DFT results

crystal	space group	method	remark	mixing energy relative to Cd2Hg4S3Se3 and Cd2Zn4S3Se3 in the Cm structure [meV atom⁻¹]
monoclinic Cd2ZnHg3S3Se3	Cm	SOGGA11-X	doubtful: it includes the strain energy of another functional's geometry	13.52